Within r²SCAN, a Ga atom (bonded to 4 O; 3.19 Å from the defect) at an O vacancy (charge 0; the missing O was bonded to 1 In and 2 Ga; nearest metals Ga at 1.6 Å, Ga at 1.9 Å, In at 2.0 Å, Ga at 3.2 Å and In at 3.2 Å) in amorphous In-Ga oxide (In:Ga = 3:1) (remark: not checked against measurements; a learned potential made the glass; with the core hole its sign may differ) is found to have a Ga 1s BE shift (initial state only) vs. mean Ga BE of the defect-free film of -0.28 eV and a Ga 1s BE shift (initial state only, same atom, defective minus pristine) of -0.07 eV.